Calculated properties

r2SCAN+rVV10 gives a Cl atom (bonded to Hf of the surface) of reacted NbCl5 (split into Cl4Nb (on Hf and O) and Cl (on Hf)) on bare monoclinic HfO2(-111) (coverage 0.76 per nm²) (remark: other products may be lower) an interatomic distance of the Cl-Hf bond (adsorbate to substrate) of 2.41 angstrom and a z coordinate relative to the highest non-hydrogen atom of the slab without adsorbate of 1.6 angstrom.
HSE06 ΔSCF on r2SCAN+rVV10 geometries gives a Cl atom (bonded to Si; Cl-Si 2.09 Å; one of 2 alike) of intact adsorbed Si2Cl6 on bare β-Si3N4 (0001) surface (adsorbate coverage of 0.67 per nm²) (remark: not checked against measurements; the surface is metastable, as it has a lower form; partly dissociated, with a bond stretched by over 18%; at best metastable, as a reacted form is lower) a Cl 2p3/2 BE shift (reference: Cl attached to Si in Si2Cl6 vapor) of -1.73 eV.
a mean-field microkinetic model on rev-vdW-DF2 (worse than guessing on published processes) gives thermal ALD of RuAl on Al/Ru-terminated RuAl(110) from Ru(dmbd)(CO)3, then AlH3(N(CH3)3) (doses: 10 Pa for 2 s then 100 Pa for 10 s, with 5 s purges, dmbd: 2,3-dimethylbutadiene) (remark: this model missed its lab check; the model has no sink for the precursor's carbon, so any that stays limits growth; the cycles deposit an excess of the co-reactant's metal, with solid Al2O3 favoured; the co-reactant alone keeps depositing its own metal) a net GPC (Al, 100 °C) of 3.4e+06 atoms/nm² and a net GPC (Ru, 100 °C) of 0.00 atoms/nm².
HSE06 on r2SCAN geometries predicts that an O atom (neighbours Ga at 1.83 Å (which has 4 O), Ga at 1.92 Å (5 O), In at 2.14 Å (5 O); 2.6 Å from the defect) at an O vacancy holding one H (charge +1; as H on metal; the missing O was bonded to 1 In and 2 Ga; nearest metals Ga at 2.0 Å, In at 2.1 Å, Ga at 3.0 Å, Ga at 3.1 Å and Ga at 3.6 Å) in amorphous indium-gallium oxide (1:5 In:Ga) (remark: such values missed their lab check; a learned potential made the glass) has a ¹⁷O QCC (C_Q) of 6.76 MHz and an asymmetry parameter η of the electric field gradient tensor of 0.41.
r2SCAN with semicore states predicts that an O atom (bonded to 1 In and 2 Ga at 1.84 to 2.07 Å) in amorphous In-Ga-Zn oxide (In:Ga:Zn = 2:3:1) (defect-free, quenched sample 6) (remark: such values missed their lab check; a learned potential made the glass) has a ¹⁷O QCC (C_Q) of 5.40 MHz.
HISS predicts that interstitial H near the interface of SiO2 on Si0.75Ge0.25(110) strained to Si (2.2 Å into the Si0.75Ge0.25 from interface 1, bonded to 2 Si at charge +1, bonded to 1 Si at charge -1, Fermi level at the VBM of Si0.75Ge0.25, against H2 molecules) (remark: one site in one model; not checked against measurements) has a formation energy of the +1 charge state of 0.59 eV, a formation energy of the 0 charge state of 1.11 eV and a formation energy of the -1 charge state of 2.09 eV.
r2SCAN meta-GGA gives the point defect Ni_Ti in rutile titania (charge 0, atom: O with 1 Ni at 1.89 Å and 2 Ti at 1.93 to 2.00 Å, 1.9 Å from the defect) (remark: metastable, as the same atoms form a lower defect; the ground state's spin is unsure) a ground-state partial charge on oxygen from Bader analysis of -1.04 e and a change in O Bader charge relative to the perfect crystal of 0.13 e.
r2SCAN+rVV10 predicts that a ferroelectric Pca2_1 Hf0.5Zr0.5O2(001) film sandwiched between Ti-terminated TiN(111) electrodes under short-circuit conditions (ordered alloy slab spanning 8 cation planes, NaCl-structure TiN constrained to the film's in-plane lattice, one domain, abrupt interfaces, 1/2 extra hydrogen per outermost cation at the top interface, P referenced to cubic fluorite and pointing at that interface) (remark: not checked against measurements) has an Ez in the film (+z along the out-of-plane polarization) of 2.6 MV/cm.
r2SCAN meta-GGA predicts that a Si dangling bond (backed by two Si and one O) with added H near the interface of Al-doped HfO2/SiO2 on Si(001) (0.6 Å into the Si from interface 1, the upper (001) face of Si against SiO2) (remark: one site in one model; shallow levels aren't counted; a lower structure may be missing) has a stable charge state throughout the Si band gap of 0.00 e.
PBE0-D3(BJ)//ωB97X-D3(BJ) predicts that the gas-phase ligand exchange SiH2(CH3)2 + BH3 → SiH3CH3 + BH2CH3 (remark: not checked against measurements) has a molar reaction enthalpy ΔrH at T = 298 K of -15.5 kJ mol⁻¹.
GGA-PBEsol gives perovskite-phase SrHfO3 with 2 erbium substituted for hafnium and 1 oxygen vacancy for every 8 formula units (unstressed, most stable arrangement identified, Pm space group, pseudo-cubic notation with a ≤ b ≤ c) (remark: the same calculation in r2SCAN+rVV10 missed its lab check) a wavenumber of the soft transverse optical phonon polarised along a of 64 1/cm, a frequency of the b-polarised soft phonon of 214 1/cm, a soft phonon frequency for polarization along c of 214 1/cm, a fractional soft-mode contribution to ε_ion along a of 0.14, a ratio of the soft-mode dielectric strength to the ionic permittivity along b of 0.14 and a Δε_soft/ε_ion along c of 0.14.
r2SCAN with HSE06 band edges gives the point defect Li_i in zinc-blende gallium(III) phosphide (remark: a lower state may be missing) a highest stable defect charge state of 1 e and a lower limit of the stable charge states of 0.00 e.